Computed values

Task: estimate the r2SCAN result for DyFe5B2(103) [Immm].
Answer: adsorption energy of F by r2SCAN -2.069 eV

Task: estimate the r2SCAN result for ZrTi2N(100) [C2/m] (slab: large).
Answer: adsorption energy of F by r2SCAN -3.059 eV

Task: estimate the r2SCAN result for Hf5ZrN4(11-2) [C2/m].
Answer: adsorption energy of F by r2SCAN -2.821 eV

Q: What does r2SCAN give for MgZr2Cu(001) [P4/mmm] (slab: large)?
A: The adsorption energy of F by r2SCAN is -2.893 eV.

Q: What does r2SCAN give for A15 Mo3Si?
A: The adsorption energy of F by r2SCAN is -1.56 eV.

Task: estimate the r2SCAN result for TiCuGe(210) [Pnma].
Answer: adsorption energy of F by r2SCAN -1.765 eV

Q: What does r2SCAN give for Fe3Pd4(001) [I4/mmm] (slab: large)?
A: The adsorption energy of F by r2SCAN is 0.184 eV.

Task: estimate the r2SCAN result for Zr2ZnN [P63/mmc] (slab: large).
Answer: adsorption energy of F by r2SCAN -2.98 eV

Q: What does r2SCAN give for the (010) surface of Er2Ni2In [Cmmm]?
A: The adsorption energy of F by r2SCAN is -2.723 eV.

Q: What does r2SCAN give for ScZr5N6 [C2/m]?
A: The adsorption energy of F by r2SCAN is -2.61 eV.

Task: estimate the r2SCAN result for Zr3Cu4Ge2 [P-62m].
Answer: adsorption energy of F by r2SCAN -2.586 eV

Task: estimate the r2SCAN result for HfMnAs(210) [Pnma].
Answer: adsorption energy of F by r2SCAN -2.186 eV